First-principles data

Within r2SCAN+rVV10, the reaction O-H* + O-ZnMe* → (O)2Zn* + CH4 (later ligand exchange; following O-H* + ZnMe2 → O-ZnMe* + CH4; the grafted Zn is bonded to one O and one OH of the surface) on hydroxylated wurtzite ZnO(0001), with 5.6 bridging OH per nm² (1.08 nm² cell) (remark: the polar slab has an unscreened field; charges from the smooth valence density) is found to have a Bader charge QB (reacting O, TS) of -1.23 e, a Bader charge QB (reacting H, TS) of 0.37 e, a Bader charge QB (reacting Zn, TS) of 1.19 e and a Bader charge QB (reacting C, TS) of -0.29 e.

Within r2SCAN+rVV10, the reaction O-H* + (O)2Zr(NMe2)2* → (O)3Zr(NMe2)* + HNMe2 (later ligand exchange; following O-H* + Zr(NMe2)4 → O-Zr(NMe2)3* + HNMe2 and then O-H* + O-Zr(NMe2)3* → (O)2Zr(NMe2)2* + HNMe2; the grafted Zr is bonded to two O and one OH of the surface) on α-Al₂O₃(0001) hydroxylated to 15.3 bridging OH/nm² (1.37 nm² cell) (remark: charges from the smooth valence density) is found to have a Bader charge QB (reacting O, TS) of -1.50 e, a Bader charge QB (reacting H, TS) of 0.59 e, a Bader charge QB (reacting Zr, TS) of 2.52 e and a Bader charge QB (reacting N, TS) of -1.30 e.

The reaction O-H* + Si2Cl6 → O-SiCl3* + SiHCl3 (first ligand exchange; SiCl3 = trichlorosilyl) on OH-covered a-SiO₂ with 4.1 OH sites per nm² (1.45 nm² cell) was studied in r2SCAN+rVV10 (remark: one patch of a glass that a learned potential made; charges from the smooth valence density), where its Bader charge QB (reacting O, TS) equals -1.56 e and its Bader charge QB (reacting H, TS) equals 0.57 e.